- amorphous SiO2 with 4.1 F per nm², ligand transfer F* + HCl → Cl* + HF, which hands Cl to a top Si atom (originally bonded to 3 O and 1 F), 1.45 nm² cell: r2SCAN+rVV10 (remark: one patch of a glass that a learned potential made) Cl-Si distance at the transition state (a bond that the reaction forms) 2.36 Å, H-F distance at the transition state (a bond that the reaction forms) 1.19 Å, H-Cl distance at the transition state (a bond that the reaction breaks) 1.51 Å, F-Si distance at the transition state (a bond that the reaction breaks) 1.82 Å, lower bound on the transition state's imaginary frequency 528 cm-1